DFT results

Zn₄SeS₃ in P-43m, substitutional barium impurity at the zinc site (BaZn), ordered phase of the alloy | DFT (r2SCAN) | distance from the Ba atom to its nearest neighbour, S (charge +1) 2.86 Å | displacement of the Ba atom from the lattice site (charge +1) 0.33 Å